Simulation summary

When Ni15GeSi4 (P4/mmm) is calculated with DFT-r2SCAN, the net magnetic moment is 0.03 μB per atom.
When lead(II) titanate (P2_1/c) is calculated with DFT-r2SCAN, the formation energy is -2.42 eV per atom. When PbTiO3 (macedonite, P4mm) is measured, the formation enthalpy is -1198.7 kJ/mol (298.15 K).
When CaMg2BiAs (P3m1) is calculated with r²SCAN+rVV10, the field gradient Vzz (Ca) is 0.013 ×10²¹ V/m², the field gradient's asymmetry (Ca) is 0.00, the quadrupole coupling size (Ca) is 0.013 MHz, the highest NQR line (Ca) is 0.003 MHz, the field gradient Vzz (Bi) is 18.3 ×10²¹ V/m² and the field gradient's asymmetry (Bi) is 0.00.
We ran DFT-HSE06 on C9H13ClCuN2O3 (P2_1) and found that its sizes of the largest moments within atomic spheres (Cu) is 0.70 μB.
When Nb2Rh5Pt5 (C2/m) is calculated with DFT-r2SCAN, the mean Bader charge (Nb) is 1.65 e, the mean Bader charge (Rh) is -0.11 e and the mean Bader charge (Pt) is -0.55 e.
We ran DFT-r2SCAN on LaMg2AuSn (I4mm) and found that its field gradient Vzz (La) is 9.32 ×10²¹ V/m², its field gradient's asymmetry (La) is 0.00, its quadrupole coupling size (La) is 46.4 MHz, its highest NQR line (La) is 9.94 MHz, its field gradient Vzz (Mg) is 0.94 ×10²¹ V/m² and its field gradient's asymmetry (Mg) is 0.00.
We ran DFT-HSE06 on C9H9ClO (Fdd2) and found that its calculated band gap is 4.14 eV.
We ran DFT-r2SCAN on GdAuOSe (Cmme) and found that its sizes of spin moments (with spin-orbit coupling, Gd) is 6.83 μB.
When Ca3PdAg8 (R3m) is calculated with DFT-r2SCAN, the interband ε2 (3 eV) is 3.2 and the interband ε2 (5 eV) is 4.3.
We ran r²SCAN+rVV10 on C6H16I2N2Pd (C2/c) and found that its hole mass (at 7° from [101]) is 2.0 m_e, its hole mass (along b) is 5.8 m_e and its hole mass (at 9° from [10−1]) is 22 m_e.
When Sc6Pt5In (Cmmm) is calculated with DFT-r2SCAN, the electrons per atom (filled shells, In 5p) is 2.7 and the band centre from the Fermi level (filled shells, In 5p) is -2.84 eV.
We ran DFT-r2SCAN on PrCo2B2C (I4/mmm) and found that its bulk modulus is 170 GPa.
When SrPtZn2Ge (Imm2) is calculated with DFT-r2SCAN, the states at the Fermi level per eV per atom of its element (Sr 4d) is 0.66, the states at the Fermi level per eV per atom of its element (Pt 5d) is 0.37, the states at the Fermi level per eV per atom of its element (Zn 3d) is 0.013, the states at the Fermi level per eV per atom of its element (Ge 4s) is 0.047 and the states at the Fermi level per eV per atom of its element (Ge 4p) is 0.62.
When B2 GdCd is calculated with DFT-r2SCAN (remark: metallic, and in good metals electrons carry most of the heat), the bulk over shear modulus is 2.27, the longitudinal sound speed is 3.29 km/s, the transverse sound speed is 1.73 km/s, the mean sound speed is 1.93 km/s, the Debye temperature is 193 K and the minimum lattice thermal conductivity is 0.42 W/(m K).
We ran DFT-r2SCAN on L21 Co2CrIn and found that its bulk modulus is 129 GPa.
We ran DFT-r2SCAN on SrCa2Si6 (C2/m) and found that its absorption of a small sphere in water (400 to 700 nm) is 8.9 μm²/μm³ and its absorption of a small sphere in water (700 to 1350 nm) is 2.6 μm²/μm³.
When Ti2NiPt (Pmmn) is calculated with DFT-r2SCAN, the resistivity times mean free path along worst axis is 45.8 ×10⁻¹⁶ Ω m².
When CsTl2F3 (Pmc2_1) is calculated with DFT-HSE06, the calculated least direct gap is 3.31 eV, the calculated band gap with spin-orbit coupling is 3.13 eV and the calculated least direct gap with spin-orbit coupling is 3.21 eV.
We ran DFT-r2SCAN on Mo2OsB2 (Pnnm) and found that its nearest neighbours (B–B) is 1.86 Å, its nearest neighbours (Os–B) is 2.17 Å and its nearest neighbours (Mo–B) is 2.29 Å.
When KCaUBr6 (P-31c) is calculated with r²SCAN+U, the mean electron effective mass is 8.60 electron masses.
When Ni3Cu4Zn2 (C2/m) is calculated with DFT-r2SCAN, the plasma frequency is 6.00 eV, the rms Fermi velocity is 5.63 ×10⁵ m/s, the resistivity times mean free path is 8.09 ×10⁻¹⁶ Ω m², the lowest plasma frequency is 5.89 eV, the highest plasma frequency is 6.12 eV and the resistivity times mean free path along best axis is 7.49 ×10⁻¹⁶ Ω m².
When Fr2NaAmI6 (Fm-3m) is calculated with r²SCAN+rVV10, the other spins edge below the valence band top is 0.41 eV and the other spins edge above the conduction band bottom is 2.84 eV.
We ran DFT-r2SCAN on V7Ni (I4/mmm) and found that its mean Bader basin volume (V) is 12.4 Å³ and its mean Bader basin volume (Ni) is 15.8 Å³.
When ZnF6 (P-1) is calculated with r²SCAN+rVV10, the nearest neighbours (F–F) is 1.44 Å and the nearest neighbours (Zn–F) is 1.95 Å.
We ran DFT-r2SCAN on CaRhP (I4_1md) and found that its formation energy is -1.12 eV per atom.
When CsNi2S3 (P-3m1) is calculated with DFT-r2SCAN, the gap slope with pressure is 23.3 meV/GPa, the calculated gap slope with log volume is -0.72 eV, the calculated least direct gap slope with log volume is -1.30 eV and the hydrostatic bulk modulus is 31.0 GPa.
We ran r²SCAN+rVV10 on Bi2InS4Cl (C2/m) and found that its electron mass within layers is 0.28 m_e, its electron density of states mass is 0.46 m_e, its effective density of conduction states at 300 K is 8e+18 per cm³, its distance to the next conduction band is 0.78 eV, its hole mass is 0.78 m_e and its hole mass within layers is 0.67 m_e.
We ran DFT-r2SCAN on the 193Ir Mössbauer spectrum of Ni2IrB (Cmcm) and found that its isomer shift against Ir metal (Ir) is -0.31 mm/s.
We ran DFT-r2SCAN on Nb4Mo3Fe (Pmmm) and found that its formation energy is -0.06 eV per atom.
When HgMo(SO4)2 (R-3) is calculated with DFT-HSE06, the sizes of the largest moments within atomic spheres (Mo) is 1.79 μB and the sizes of the largest moments within atomic spheres (Hg) is 0.44 μB.
When Cs3KAu2As2 (Pm) is calculated with r²SCAN+rVV10, the electrons per atom (filled shells, As 4s) is 1.8, the band centre from the valence band top (filled shells, As 4s) is -10.06 eV, the electrons per atom (filled shells, As 4p) is 4.4 and the band centre from the valence band top (filled shells, As 4p) is -1.66 eV.
When NdZnSn (P63/mmc) is calculated with DFT-r2SCAN, the field gradient Vzz (Zn) is 2.01 ×10²¹ V/m², the field gradient's asymmetry (Zn) is 0.00, the quadrupole coupling size (Zn) is 5.94 MHz, the highest NQR line (Zn) is 1.78 MHz, the field gradient Vzz (Sn) is -5.08 ×10²¹ V/m² and the field gradient's asymmetry (Sn) is 0.00.